At the r2SCAN with HSE06 band edges level, the N interstitial in ζ-Nb2O5 (growth conditions chosen to minimise the dopant's formation energy, N chemical potential -1.03 eV referenced to the element) (remark: a lower state may be missing; the guest may have taken a host atom's site; an unsure finite-size correction; not checked against measurements) shows a formation energy with Fermi level at valence band top (charge +5) of -6.01 eV.
At the r2SCAN with HSE06 band edges level, a Rh-on-Al substitution in luzonite Ga0.75Al0.25As [P-43m] (atomically ordered alloy, growth limit most favourable to defect formation, rhodium and aluminum chemical potentials of -1.3 and -1.03 eV, respectively, measured from the elements) (remark: a lower state may be missing; not checked against measurements) shows a formation energy with Fermi level at valence band top (charge +1) of 1.97 eV and a formation energy with Fermi level at valence band top (charge 0) of 2.62 eV.
According to r2SCAN with HSE06 band edges, the H interstitial in ordered AlSb0.125As0.875 [F-43m] (ordered alloy, at the chemical-potential limit that minimizes the defect formation energy, μ_H = -0.71 eV referenced to the element) (remark: a lower state may be missing; not checked against measurements) has a formation energy with Fermi level at valence band top (charge +1) of 1.25 eV, a formation energy with Fermi level at valence band top (charge -1) of 2.61 eV and a formation energy with Fermi level in mid gap of 1.78 eV.
According to r2SCAN with HSE06 band edges, an Ir-on-C substitution in Si2CN4 [Aea2] (for atomic reservoirs at Δμ(Ir) = 0 eV and Δμ(C) = 0 eV, zero being the pure element) (remark: the host itself is unstable; the chemical potentials are unsure; not converged with the cell's size; an unsure finite-size correction; not checked against measurements) has a formation energy with Fermi level at valence band top (charge -3) of 17.37 eV, a formation energy with Fermi level at valence band top (charge -4) of 22.84 eV and a formation energy with Fermi level at valence band top (charge -5) of 29.57 eV.
According to HSE, the Co interstitial in ordered PbZr0.5Ti0.5O3 [R3m] (Δμ_i = 0 for all elements, relative to the elemental phases) (remark: a lower state may be missing; an unsure finite-size correction; a hybrid suits this metal reservoir poorly; not checked against measurements) has a formation energy with Fermi level at valence band top (charge +5) of -5.50 eV.
At the r2SCAN+rVV10 with HSE06 band edges level, the Mo interstitial in cristobalite-like GeSe2 [I-42d] (growth conditions chosen to minimise the dopant's formation energy, Mo chemical potential -1.42 eV referenced to the element) (remark: a lower state may be missing; not checked against measurements) shows a formation energy with Fermi level at valence band top (charge -4) of 11.29 eV and a formation energy with Fermi level in mid gap of 3.30 eV.
According to r2SCAN with HSE06 band edges, a Bi-on-Ba substitution in rhombohedral BaTiO3 (at the chemical-potential limit giving the lowest formation energy, Δμ(Bi) = 0 eV, Δμ(Ba) = -4.71 eV (elemental references)) (remark: not checked against measurements) has a formation energy with Fermi level at valence band top (charge +1) of -2.40 eV and a formation energy with Fermi level in mid gap of -0.43 eV.
According to r2SCAN+rVV10 with HSE06 band edges + a polaron self-interaction correction, a Li-on-Cd substitution in ordered Mg0.75Cd0.25Te [P-43m] (atomically ordered alloy, growth limit most favourable to defect formation, lithium and cadmium chemical potentials of -1.72 and -0.94 eV, respectively, measured from the elements) (remark: not checked against measurements) has a formation energy with Fermi level at valence band top (charge 0) of 1.07 eV.
At the r2SCAN with HSE06 band edges level, an Er-on-B substitution in zinc blende BP (at the chemical-potential limit giving the lowest formation energy, Δμ(Er) = -2.96 eV, Δμ(B) = -0.26 eV (elemental references)) (remark: not converged with the cell's size; the guest's 4f shell is frozen; not checked against measurements) shows a formation energy with Fermi level at valence band top (charge +2) of 7.63 eV, a formation energy with Fermi level at valence band top (charge +1) of 7.47 eV, a formation energy with Fermi level at valence band top (charge 0) of 7.88 eV and a formation energy with Fermi level in mid gap of 7.88 eV.
At the r2SCAN with HSE06 band edges level, Bi on Al's site in ScAl7N8 [Cm] (an ordered alloy, on the 2a site with 4 N neighbours at a mean 1.91 Å, in the growth that favours it most, with chemical potentials relative to the elements of 0 eV for Bi and -2.23 eV for Al) (remark: the host itself is unstable; the chemical potentials are unsure; not checked against measurements) shows a formation energy with Fermi level at valence band top (charge +2) of 0.54 eV, a formation energy with Fermi level at valence band top (charge +1) of 2.21 eV, a formation energy with Fermi level at valence band top (charge 0) of 4.55 eV, a formation energy with Fermi level at valence band top (charge -1) of 8.88 eV, a formation energy with Fermi level at valence band top (charge -2) of 13.52 eV and a formation energy with Fermi level at valence band top (charge -3) of 19.13 eV.
At the r2SCAN with HSE06 band edges + a polaron self-interaction correction level, a Ca-on-Ga substitution in α-Ga2O3 [R-3c] (at the chemical-potential limit giving the lowest formation energy, Δμ(Ca) = -5.74 eV, Δμ(Ga) = -3.53 eV (elemental references)) (remark: not checked against measurements) shows a formation energy with Fermi level at valence band top (charge 0) of 3.04 eV.
At the HSE level, the As interstitial in rhombohedral Sb2Te3 (Δμ_i = 0 for all elements, relative to the elemental phases) (remark: an unsure finite-size correction; a lower state may be missing; not checked against measurements) shows a formation energy with Fermi level at valence band top (charge +3) of 1.41 eV.
According to r2SCAN with HSE06 band edges, Pd on Al's site in zinc-blende AlP [F-43m] (in the growth that favours it most, with chemical potentials relative to the elements of -0.74 eV for Pd and -1.12 eV for Al) (remark: an unsure finite-size correction; not checked against measurements) has a formation energy with Fermi level at valence band top (charge -3) of 8.79 eV.
According to r2SCAN with HSE06 band edges, the Ag interstitial in ordered ZnSe0.25S0.75 [P-43m] (ordered alloy, at the chemical-potential limit that minimizes the defect formation energy, μ_Ag = 0 eV referenced to the element) (remark: a lower state may be missing; the defect may not keep this charge in a larger cell; not checked against measurements) has a formation energy with Fermi level at valence band top (charge +2) of 1.23 eV.
At the r2SCAN with HSE06 band edges level, Ru on Mg's site in MgZn3Se4 [P-43m] (an ordered alloy, in the growth that favours it most, with chemical potentials relative to the elements of 0 eV for Ru and -2.16 eV for Mg) (remark: not checked against measurements) shows a formation energy with Fermi level at valence band top (charge +2) of 0.35 eV, a formation energy with Fermi level at valence band top (charge +1) of 1.11 eV, a formation energy with Fermi level at valence band top (charge 0) of 2.31 eV, a formation energy with Fermi level at valence band top (charge -1) of 4.31 eV, a formation energy with Fermi level at valence band top (charge -2) of 7.57 eV and a formation energy with Fermi level in mid gap of 2.31 eV.
According to HSE, an Au-on-W substitution in 2H-WS2 (Δμ_i = 0 for all elements, relative to the elemental phases) (remark: a hybrid suits this metal reservoir poorly; not checked against measurements) has a formation energy with Fermi level at valence band top (charge +1) of 7.35 eV.
At the r2SCAN with HSE06 band edges level, Br on As's site in InAl3As4 [P-43m] (an ordered alloy, in the growth that favours it most, with chemical potentials relative to the elements of -1.62 eV for Br and -0.78 eV for As) (remark: the defect may not keep this charge in a larger cell; not checked against measurements) shows a formation energy with Fermi level at valence band top (charge -3) of 10.42 eV.
At the r2SCAN with HSE06 band edges level, the Pt interstitial in Al7BN8 [Cm] (ordered alloy, at the chemical-potential limit that minimizes the defect formation energy, μ_Pt = -0.25 eV referenced to the element) (remark: a lower state may be missing; the host itself is unstable; the chemical potentials are unsure; an unsure finite-size correction; not checked against measurements) shows a formation energy with Fermi level at valence band top (charge +4) of 0.17 eV and a formation energy with Fermi level at valence band top (charge +3) of 1.49 eV.
At the r2SCAN with HSE06 band edges level, a Zr-on-Al substitution in ordered In0.5Al0.5P [P-4m2] (at the chemical-potential limit giving the lowest formation energy, Δμ(Zr) = -2.99 eV, Δμ(Al) = -1.35 eV (elemental references)) (remark: not checked against measurements) shows a formation energy with Fermi level at valence band top (charge +1) of 0.94 eV, a formation energy with Fermi level at valence band top (charge -1) of 4.58 eV and a formation energy with Fermi level in mid gap of 2.07 eV.
According to r2SCAN+rVV10 with HSE06 band edges, the Si interstitial in ordered GeSe0.25S0.75 [P-1] (ordered alloy, at the chemical-potential limit that minimizes the defect formation energy, μ_Si = -1.06 eV referenced to the element) (remark: a lower state may be missing; not checked against measurements) has a formation energy with Fermi level at valence band top (charge +4) of 1.39 eV, a formation energy with Fermi level at valence band top (charge +3) of 1.55 eV, a formation energy with Fermi level at valence band top (charge +2) of 1.65 eV, a formation energy with Fermi level at valence band top (charge +1) of 2.53 eV, a formation energy with Fermi level at valence band top (charge 0) of 3.25 eV and a formation energy with Fermi level at valence band top (charge -1) of 3.99 eV.
According to r2SCAN+rVV10 with HSE06 band edges, a H-on-As substitution in ordered AlSb0.5As0.5 [P-4m2] (atomically ordered alloy, growth limit most favourable to defect formation, hydrogen and arsenic chemical potentials of -0.71 and -1.22 eV, respectively, measured from the elements) (remark: the defect may not keep this charge in a larger cell; not checked against measurements) has a formation energy with Fermi level at valence band top (charge -2) of 5.55 eV.
At the r2SCAN with HSE06 band edges level, a Hf-on-Si substitution in zircon (ZrSiO4) (at the chemical-potential limit giving the lowest formation energy, Δμ(Hf) = -2.12 eV, Δμ(Si) = -0.02 eV (elemental references)) (remark: not converged with the cell's size; not checked against measurements) shows a formation energy with Fermi level at valence band top (charge +3) of 0.67 eV, a formation energy with Fermi level at valence band top (charge 0) of 2.88 eV and a formation energy with Fermi level in mid gap of 2.88 eV.
At the r2SCAN+rVV10 with HSE06 band edges + a hydrogenic model with r2SCAN's band mass level, the Au interstitial in BiSbTe3 [P2/m] (chemically ordered alloy, μ_Au − μ_Au(element) = 0 eV) (remark: an unsure finite-size correction; a lower state may be missing; not checked against measurements) shows a formation energy with Fermi level at valence band top (charge 0) of 1.12 eV.
At the r2SCAN with HSE06 band edges level, a Fe-on-Dy substitution in C-type Dy2O3 (8a site, 6 O neighbors at an average distance of 2.28 Å, Δμ_Fe = 0 eV and Δμ_Dy = 0 eV relative to the elemental phases) (remark: the defect may not keep this charge in a larger cell; the guest's 4f shell is frozen; not checked against measurements) shows a formation energy with Fermi level at valence band top (charge -3) of 21.20 eV.
At the HSE level, Ge on Se's site in monoclinic As2Se3 [P21/c] (on the 4e site with 2 As neighbours at a mean 2.43 Å, with the pure elements as reservoirs) (remark: not checked against measurements) shows a formation energy with Fermi level at valence band top (charge +4) of 0.51 eV.
According to r2SCAN with HSE06 band edges, a Nb-on-La substitution in cubic La2O3 [Ia-3] (at the 24d position, 6 × O at ⟨d⟩ = 2.45 Å, dopant-favourable limit of the growth conditions (Δμ_Nb = 0 eV, Δμ_La = -2.12 eV, zero = pure element)) (remark: not checked against measurements) has a formation energy with Fermi level at valence band top (charge +2) of -5.98 eV, a formation energy with Fermi level at valence band top (charge +1) of -2.00 eV, a formation energy with Fermi level at valence band top (charge 0) of 2.09 eV, a formation energy with Fermi level at valence band top (charge -1) of 6.55 eV, a formation energy with Fermi level at valence band top (charge -2) of 11.26 eV and a formation energy with Fermi level in mid gap of -1.05 eV.
At the HSE level, a Pb-on-Ga substitution in ordered Ga0.5Al0.5Sb [P-4m2] (ordered alloy, chemical potentials referenced to the elemental phases) (remark: not converged with the cell's size; not checked against measurements) shows a formation energy with Fermi level at valence band top (charge 0) of 1.63 eV.
According to r2SCAN+rVV10 with HSE06 band edges + a hydrogenic model with r2SCAN's band mass, Se on Sb's site in zinc-blende InSb [F-43m] (in the growth that favours it most, with chemical potentials relative to the elements of -1.31 eV for Se and -0.41 eV for Sb) (remark: an unsure finite-size correction; not checked against measurements) has a formation energy with Fermi level at valence band top (charge 0) of 0.34 eV.
According to r2SCAN with HSE06 band edges, interstitial Pd in MgZnO2 [Pmc21] (an ordered alloy, in the growth that favours it most, with chemical potentials relative to the elements of 0 eV for Pd) (remark: a lower state may be missing; an unsure finite-size correction; not checked against measurements) has a formation energy with Fermi level at valence band top (charge +3) of 0.13 eV and a formation energy with Fermi level at valence band top (charge +2) of 0.65 eV.
According to r2SCAN with HSE06 band edges, a Sn-on-P substitution in ordered Ga0.25Al0.75P [P-43m] (atomically ordered alloy, growth limit most favourable to defect formation, tin and phosphorus chemical potentials of 0 and -1.05 eV, respectively, measured from the elements) (remark: not checked against measurements) has a formation energy with Fermi level at valence band top (charge +2) of 1.54 eV, a formation energy with Fermi level at valence band top (charge +1) of 1.66 eV, a formation energy with Fermi level at valence band top (charge -1) of 3.37 eV and a formation energy with Fermi level in mid gap of 2.22 eV.
According to r2SCAN+rVV10 with HSE06 band edges, the Li interstitial in cubic GaSb (growth conditions chosen to minimise the dopant's formation energy, Li chemical potential -0.85 eV referenced to the element) (remark: an unsure finite-size correction; a lower state may be missing; not checked against measurements) has a formation energy with Fermi level at valence band top (charge +1) of 0.00 eV and a formation energy with Fermi level in mid gap of 0.44 eV.
According to r2SCAN with HSE06 band edges, a Ce-on-Al substitution in ordered Ga0.125Al0.875N [Cm] (at the 4b lattice site of an ordered alloy, with 4 nitrogen neighbours averaging 1.89 Å from the site, grown to favour this defect most, with cerium at a chemical potential of -2.2 eV and aluminum at -2.05 eV, taking the pure elements as zero) (remark: not converged with the cell's size; not checked against measurements) has a formation energy with Fermi level at valence band top (charge +1) of 0.25 eV, a formation energy with Fermi level at valence band top (charge 0) of 3.21 eV, a formation energy with Fermi level at valence band top (charge -1) of 8.42 eV and a formation energy with Fermi level in mid gap of 2.87 eV.